[harmonic transition-state theory on rev-vdW-DF2] Ru(C2H5)Cp(CO)2* → Ru(CH3CH)Cp(CO)2* + H* on Ru(10-15) precovered with 4.1 C2H5 per nm², in-plane cell area 1.69 nm² (remark: this method missed its lab check on clean surfaces' barriers; any barrier to entering the layer is left out; may be too fast, as any rise to the separated fragments isn't counted): log10 of the unblocked reaction probability per gas-surface encounter at 300 °C (no blocking by the layer) = 0.0
[harmonic transition-state theory on r2SCAN+rVV10//rev-vdW-DF2] reaction Ir(acac)(CO)2* → Ir(CH3C(O)CC(CH3)O)(CO)2* + H* on Ir(211) precovered with 1.6 acac per nm², 1.82 nm² cell, acac: acetylacetonate (remark: the same calculation in rev-vdW-DF2 missed its lab check on clean surfaces' barriers; the layer has a lower arrangement that the search missed; the layer rearranges into a higher form than its reference, and a lower one may exist; the search may have missed a lower arrangement of the layer; may be too fast, as any rise to the separated fragments isn't counted): log10 of the unblocked reaction probability per gas-surface encounter at 300 °C (no blocking by the layer) = 0.0
[harmonic transition-state theory on rev-vdW-DF2] elementary step SiH2Cl2* → SiHCl2* + H* on the Si termination of tetragonal WSi2(112) at 14.5 nm⁻² O precoverage, in-plane cell area 1.24 nm² (remark: this method missed its lab check on clean surfaces' barriers; the layer has a lower arrangement that the search missed; the barrier may be too high, as the path starts above the reactants' lowest state; the surface itself rearranges; the layer rearranges into a higher form than its reference, and a lower one may exist; may include a further rebuilding of the surface): log10 of the unblocked reaction probability per gas-surface encounter at 300 °C (no blocking by the layer) = -22.3
[harmonic transition-state theory on rev-vdW-DF2] reaction AlH3(N(CH3)3)* → AlH2(N(CH3)3)* + H* on Mo(110) precovered with 2.3 acac per nm², 1.75 nm² cell, acac: acetylacetonate (remark: this method missed its lab check on clean surfaces' barriers; the layer has a lower arrangement that the search missed; may be too fast, as any rise to the separated fragments isn't counted): log10 of the unblocked reaction probability per gas-surface encounter at 300 °C (no blocking by the layer) = 0.0
[harmonic transition-state theory on rev-vdW-DF2] Rh(acac)(CO)2* = Rh(acac)(CO)* + CO* on Al-covered Rh(211), 5.6 Al per nm², 1.78 nm² cell, acac: acetylacetonate (remark: this method missed its lab check on clean surfaces' barriers; may be too fast, as any rise to the separated fragments isn't counted): common logarithm of the reaction probability per molecule striking the surface from the gas at 300 °C = 0.0
[harmonic transition-state theory on rev-vdW-DF2] the reaction Mo(C6H6)2* → Mo(cyclo[CCHCHCHCHCH])(C6H6)* + H* on Si-terminated tetragonal MoSi2(112) precovered with 4.8 H per nm², 1.65 nm² cell (remark: this method missed its lab check on clean surfaces' barriers; the surface itself rearranges; any barrier to entering the layer is left out; may be too fast, as any rise to the separated fragments isn't counted): log10 of the unblocked reaction probability per gas-surface encounter at 300 °C (no blocking by the layer) = -4.8
[harmonic transition-state theory on r2SCAN+rVV10//rev-vdW-DF2] NbF5* → NbF4* + F* on H-precovered, Si-terminated NbSi2(10-12) (9.8 H/nm²), in-plane cell area 1.53 nm² (remark: the same calculation in rev-vdW-DF2 missed its lab check on clean surfaces' barriers; the layer rearranges into a higher form than its reference, and a lower one may exist; may be too fast, as any rise to the separated fragments isn't counted): log10 of the unblocked reaction probability per gas-surface encounter at 300 °C (no blocking by the layer) = -3.0
[harmonic transition-state theory on optB88-vdW//rev-vdW-DF2] reaction NiCp2* → Ni(Cp)* + (Cp)* on Ni/Si-terminated NiSi(111) precovered with 2.6 N(CH3)2 per nm², in-plane cell area 1.54 nm² (remark: the same calculation in rev-vdW-DF2 missed its lab check on clean surfaces' barriers; any barrier to entering the layer is left out; only an estimate, as no saddle converged; may be too fast, as any rise to the separated fragments isn't counted): log10 of the unblocked reaction probability per gas-surface encounter at 300 °C (no blocking by the layer) = -6.2
[harmonic transition-state theory on r2SCAN+rVV10//rev-vdW-DF2] reaction Al(N(CH3)2)3* → Al(N(CH3)2)2* + N(CH3)2* on Al-terminated θ-CuAl2(001) precovered with 1.1 iPr-amd per nm², 1.83 nm² cell, iPr-amd: N,N'-diisopropylacetamidinate (remark: the same calculation in rev-vdW-DF2 missed its lab check on clean surfaces' barriers; may be too fast, as any rise to the separated fragments isn't counted): log10 of the unblocked reaction probability per gas-surface encounter at 300 °C (no blocking by the layer) = 0.0
[harmonic transition-state theory on optB88-vdW//rev-vdW-DF2] reaction Co(iPr-amd)2* → Co(iPr-amd)* + iPr-amd* on Co/Si-terminated CoSi(100) precovered with 5.1 Cl per nm², 1.56 nm² cell, iPr-amd: N,N'-diisopropylacetamidinate (remark: the same calculation in rev-vdW-DF2 missed its lab check on clean surfaces' barriers; the surface itself rearranges; the layer rearranges into a higher form than its reference, and a lower one may exist; a lower path may have been missed; no saddle was found on the path; may be too fast, as any rise to the separated fragments isn't counted): log10 of the unblocked reaction probability per gas-surface encounter at 300 °C (no blocking by the layer) = -6.5
[harmonic transition-state theory on optB88-vdW//rev-vdW-DF2] dissociation of adsorbed Si3H8 into adsorbed SiH3SiH2SiH2 and adsorbed H on Ni-terminated δ-Ni2Si(100), axes ordered b < a < c, at a CH2CHCH2 precoverage of 2.9 nm⁻², in-plane cell area 1.05 nm² (remark: the same calculation in rev-vdW-DF2 missed its lab check on clean surfaces' barriers; the layer rearranges into a higher form than its reference, and a lower one may exist): log10 of the unblocked reaction probability per gas-surface encounter at 300 °C (no blocking by the layer) = 0.0